When Os on Sn's site in rutile SnO2 [P42/mnm] (charge +3, spin 1/2, about D2h symmetry, nucleus: Os with 6 O at 1.85 to 1.89 Å, part of the defect and with the most spin) is calculated with HSE (remark: transition-metal guests' couplings missed their lab check; much of the isotropic part may be the PAW potential's error; the PAW potential made test molecules' isotropic parts too large; the orbital term is left out, and may be large; the isotropic part lacks core polarization; in a test radical the isotropic part was over 25% off the all-electron value), the smallest-magnitude principal value of the ¹⁸⁹Os hyperfine tensor is -151 MHz, the principal ¹⁸⁹Os hyperfine coupling constant (second largest in magnitude) is -170 MHz and the ¹⁸⁹Os A-tensor principal component (largest in magnitude) is -386 MHz.